First-principles data

Q: What does rev-vdW-DF2 give for CHCHCHCC adsorbed on the (10$\bar{1}$2) facet of NbSi$_2$ with Si as the terminating layer (remark: this method missed its lab check)?
A: The E$_{form}$ using CH$_4$ gas and H$_2$ gas as references is 5.01 eV.

Task: estimate the DD-RSH-CAM result for Zr at the Al position in CuAu-ordered Ga$_{0.5}$Al$_{0.5}$As (alloy with an ordered atomic arrangement) (remark: less sure for a partly filled d or f shell; a charge may not be stable; this method missed its lab check).
Answer: ε(0/−) − E$_v$ 1.97 eV and E$_c$ − ε(0/−) 0.06 eV

Task: estimate the r²SCAN on r²SCAN+rVV10 geometries result for one Ne atom in amorphous hydrogenated silicon carbonitride (a-SiCN:H) containing 39 at.% hydrogen (Si$_{36}$N$_{22}$C$_{28}$H$_{54}$ model) (site of lowest insertion energy in one supercell, nearest atom of the unperturbed glass 2.41 Å from its center, tightest contact Ne–H 2.54 Å) (remark: not checked against measurements; the glass is a bond-switching model).
Answer: incorporation energy E$_{inc}$ (free-gas reference, negative means bound) -0.04 eV

Task: estimate the CCSD(T)//ωB97X-D3(BJ) result for the gas-phase abstraction Si(CH3)3(N(CH3)2) + OH → Si(CH3)3(N(CH2)(CH3)) + H2O.
Answer: reaction enthalpy ΔH$_r$ (298 K) -114.8 kJ mol⁻¹

Task: estimate the GGA-PBEsol result for the band of the Si-O stretch of O bonded to Al and Si (mixed with the Al-O stretch of O bonded to Al and Si; one mode per cell) at the reacting site after the step O-H* + SiMe3(NMe2) → O-SiMe3* + HNMe2 on amorphous Al$_2$O$_3$ with 7.2 OH/nm² (cell area 1.1 nm²) (remark: not checked against measurements; one small patch, and a learned potential made the glass; the product may have lower forms).
Answer: out-of-plane IR intensity per cell 180 km/mol

Task: estimate the ωB97M-V//ωB97X-D3(BJ) result for the gas-phase ion-pair formation e⁻ + GeCl4(NMe3) → GeCl3(NMe3)⁺ + Cl⁻ + e⁻ (remark: not checked against measurements).
Answer: 0 K thermochemical limit for the reaction 5.54 eV

Q: What does r²SCAN give for Pt at the Hf position in monoclinic ordered Hf$_{0.5}$Zr$_{0.5}$O$_2$ [Pc] (M$_{tot}$ = 1 μ_B at q = -1, M$_{tot}$ = 0 μ_B at q = -2, metastable state at q = -2) (remark: such values missed their lab check)?
A: The lattice relaxation energy in charge state -1, starting from the relaxed structure of charge state -2 is 1.25 eV, the S (q = -1, from the q = -2 geometry) is 39, the ħω_eff, charge state q = -1, along the -1/-2 configuration coordinate is 27 meV, the lattice relaxation energy in charge state -2, starting from the relaxed structure of charge state -1 is 1.41 eV, the S (q = -2, from the q = -1 geometry) is 40 and the ħω_eff, charge state q = -2, along the -1/-2 configuration coordinate is 31 meV.

Task: estimate the PW6B95-D3(BJ)//ωB97X-D3(BJ) result for the gas-phase silylation Si(CH3)3(N(CH3)2) + SiH4 → CH3N(CH3)Si(CH3)2SiH3 + CH4 (remark: not checked against measurements).
Answer: reaction enthalpy ΔH$_r$ (298 K) 0.8 kJ mol⁻¹

Q: What does HSE06 on r²SCAN geometries give for a Zn atom (bonded to 4 O; 2.31 Å from the defect) at interstitial H (charge -1; as a hydroxyl; nearest metals Zn at 2.3 Å, Ga at 2.5 Å, In at 2.5 Å, Zn at 2.7 Å and Ga at 2.8 Å) in a-InGaZnO (In:Ga:Zn = 4:1:1) (remark: such values missed their lab check; a learned potential made the glass; it may ionize in a larger cell; metals trap two of the electrons, and in HSE06 such forms are almost never as stable as charge +1)?
A: The ⁶⁷Zn quadrupole coupling C_Q (eQV_zz/h) is 21.8 MHz.

Q: What does harmonic transition-state theory on optB88-vdW//rev-vdW-DF2 give for Cu(C$_2$H$_5$)* → Cu* + C$_2$H$_5$* on the Cu(111) surface (remark: the same calculation in rev-vdW-DF2 missed its lab check on barriers)?
A: The log10(k$_1$/s⁻¹), forward step, T = 200 °C is 6.6, the log10(k$_1$/s⁻¹), forward step, T = 300 °C is 7.6, the log10(k$_1$/s⁻¹), forward step, T = 400 °C is 8.2 and the lg(k$_{rev}$/s⁻¹) at 300 °C, site-normalised, unit coverages is 11.0.

Q: What does rev-vdW-DF2 give for the elementary step AlBr$_2$Cl* → AlBr$_2$* + Cl* on the Al-terminated (110) surface of γ-TiAl (remark: this method missed its lab check)?
A: The E$_{TS}$ − E$_{IS}$, with the adsorbed reactant as initial state is 0.17 eV and the TS energy vs. gas-phase reactant is -1.92 eV.

Task: estimate the HSE result for an O atom (bonded to 4 Hf at 2.07 to 2.28 Å; 4.4 Å into the amorphous HfO2 from the interface) in a stack of HfO$_2$/Ge(001) stack (remark: one small model of the interface).
Answer: q$_{IAO}$(O) in the ground state -0.76 e

Task: estimate the r²SCAN on HSE06 geometries result for a missing Si atom in zinc blende Si$_{0.5}$Ge$_{0.5}$ (an ordered alloy, charge -3, spin 1/2, about C2v symmetry, nucleus: Ge with 4 Si at 2.41 to 2.43 Å, 4.18 Å from the atom with the most spin, mean of 2 alike) (remark: rough, as it's sensitive to the k-mesh; the isotropic part lacks core polarization).
Answer: ⁷³Ge isotropic HF parameter a -11.0 MHz and b(⁷³Ge) (hyperfine tensor with A∥ = a + 2b) -1.67 MHz

Q: What does a collision-limit estimate on PBE0-D3(BJ) give for the gas-phase reaction LaCp2(NH2) → LaCp2 + NH2 (remark: not checked against measurements)?
A: The upper limit of log10 k∞ (k∞ in s⁻¹) at 200 °C is -25.3, the upper limit of log10 k∞ (k∞ in s⁻¹) at 300 °C is -18.0 and the upper limit of log10 k∞ (k∞ in s⁻¹) at 400 °C is -12.9.

Q: What does HSE06-D3//r²SCAN+rVV10 give for adsorbed CO on amorphous InGaZnO$_4$ at an OH coverage of 6.9 groups per nm² (coverage 0.86 per nm², reacted: CHO2 (with OH from the surface, on In and Zn)) (remark: not checked against measurements; one small patch, and a learned potential made the glass; the surface is metastable, as it has a lower form; other products may be lower)?
A: The energy of reactive adsorption from the gas phase, negative for exothermic adsorption is -0.56 eV.

Q: What does r²SCAN on r²SCAN+rVV10 geometries give for a Cl atom (bonded to In of the surface) of the adsorbed product of the step HfCl4 → HfCl3* + Cl* on clean InP(110) (adsorbed at an areal density of 0.68/nm²) (remark: the product may have lower forms)?
A: The Bader effective charge of chlorine in the ground state is -0.64 e, the atoms-in-molecules (AIM) charge on Cl with the core vacancy present and its charge counted is 0.06 e and the screening electrons gained by the adsorbate with the core hole (Bader count, which overstates charge transfer) is 0.25.